orthorhombic ordered In0.25Ga0.5Al0.25Sb (No. 38), -3% biaxial strain in the (100) plane by PBEsol -> strain-induced change in total energy 17.13 meV atom⁻¹, half-trace of the in-plane stress tensor (compression negative) -3.062 GPa
Sr5CaGa4As8 (C2) by PET-MAD-S 1.6 (machine-learned potential) -> polycrystalline shear wave velocity 2.420 km s⁻¹, Θ_D (elastic) 268.5 K
monoclinic SrSnNb2O8 (No. 12) by r2SCAN (remark: without LO-TO splitting) -> ω_max(Γ) 908 1/cm
Mg5ZnTe2SSe3 (P1) by GLLB-SC -> direction-averaged hole mass m_h (harmonic mean) 0.994 m_0
monoclinic ordered ScCuSTe0.5Se0.5 (No. 8) by SCAN (remark: doubtful: it includes the strain energy of another functional's geometry) -> ΔE_f -1.26 eV atom⁻¹
tetragonal Pt3RhCu2Al6 (No. 107), +2% biaxial strain in the (001) plane by r²SCAN+D3(BJ) (remark: doubtful) -> strain-induced change in total energy 6.570 meV atom⁻¹
orthorhombic BaPb2S3 (No. 71) by PET-OMat-S (machine-learned potential) -> ΔE_f -1.05 eV atom⁻¹
Cu2O (Pn-3m), +1.5% shear strain between [110] and [001] by LDA -> frequency of the lowest Γ-point optical mode (negative values denote imaginary frequencies) 44.95 1/cm